Computed values

Task: estimate the r²SCAN result for K₃Cd₂ZnF₉ (potassium cadmium zinc fluoride) in P3̄m1.
Answer: E_f -2.73 eV per atom

Task: estimate the r²SCAN result for intermetallic Y₃In₂Al₄ in C2/m.
Answer: DOS at EF 0.35 per eV per atom

Task: estimate the r2SCAN+U+rVV10 result for InCrF6 in C2/m.
Answer: occupation n_5s per In atom 0.4, VBM-referenced center of mass of the occupied In 5s partial DOS -6.28 eV, occupation n_5p per In atom 0.5, VBM-referenced center of mass of the occupied In 5p partial DOS -4.66 eV, occupation n_3d per Cr atom 3.8 and VBM-referenced center of mass of the occupied Cr 3d partial DOS -1.99 eV

Q: What does r2SCAN+U give for RaVF6 in C2/m?
A: The CBM effective mass is 13.00 mₑ.

Q: What does r²SCAN give for Ti4Rh5Al in P4/mmm?
A: The wavelength of the dip in reflectivity is 510 nm and the reflectance at the dip minimum is 46 %.

Q: What does r2SCAN+U+rVV10 give for Rb₂CdVCl₆ (rubidium cadmium vanadium chloride) in Fm3̄m?
A: The nearest-neighbour V–Cl distance is 2.48 Å, the nearest-neighbour Cd–Cl distance is 2.59 Å and the nearest-neighbour Rb–Cl distance is 3.59 Å.

Q: What does r²SCAN give for Zr₂TiAs₂ (zirconium titanium arsenide) in P4/mbm?
A: The size of the Ti NMR quadrupolar coupling CQ is 18.8 MHz, the frequency of the uppermost Ti NQR line is 4.03 MHz, the EFG Vzz (As) is 4.47 ×10²¹ V/m², the asymmetry parameter of the electric field gradient at As is 0.53, the size of the As NMR quadrupolar coupling CQ is 33.6 MHz and the frequency of the uppermost As NQR line is 17.6 MHz.

Q: What does r²SCAN give for Ba2Zn4GaSi3 in P-4m2?
A: The mean Bader effective charge QB of Ba is 1.21 e, the mean Bader effective charge QB of Zn is 0.00 e, the mean Bader effective charge QB of Ga is -0.20 e and the mean Bader effective charge QB of Si is -0.74 e.